Calculated properties

With PBEsol on HSE06 geometries, we obtain for Sb replacing Hf in ordered Hf0.5Zr0.5O2 (Pc) (polar orthorhombic phase, Hf and Zr in alternate (001) planes, charge 0, spin 1/2, about C1 symmetry, nucleus: Sb with 6 O at 2.02 to 2.33 Å, part of the defect and with the most spin) (remark: this charge is never the stable one) a ¹²¹Sb NQCC of -69.4 MHz and a spin-up minus spin-down electron count in the atom's Voronoi cell of 0.296 electrons.

Calculations on Sb replacing Hf in hafnon (hafnium orthosilicate) (charge 0, spin 1/2, about D2d symmetry, nucleus: Sb with 8 O at 2.15 to 2.32 Å, part of the defect and with the most spin) with PBEsol on HSE06 geometries (remark: this charge is never the stable one) yield a ¹²¹Sb NQCC of -44.5 MHz and a spin-up minus spin-down electron count in the atom's Voronoi cell of 0.319 electrons.

With HSE06, we obtain for Sb on N's site in wurtzite AlN (P63mc) (charge +2, spin 1, about Cs symmetry, nucleus: Sb with 4 Al at 2.44 to 2.56 Å, part of the defect and with the most spin) a ¹²¹Sb NQCC of 822 MHz, a η of 0.07, a spin-up minus spin-down electron count in the atom's Voronoi cell of 0.879 electrons, a s contribution to the site's PAW-sphere spin magnetisation of 0.017 electrons, an integrated p spin density inside the atomic PAW sphere of 0.663 electrons and an integrated d spin density inside the atomic PAW sphere of 0.006 electrons.

With PBEsol on HSE06 geometries, we obtain for Sb replacing La in hexagonal lanthanum(III) oxide (charge -1, spin 1/2, about Cs symmetry, nucleus: Sb with 3 O at 2.04 to 2.17 Å, part of the defect and with the most spin) (remark: this charge is never the stable one) a ¹²¹Sb NQCC of 490 MHz and a spin-up minus spin-down electron count in the atom's Voronoi cell of 0.413 electrons.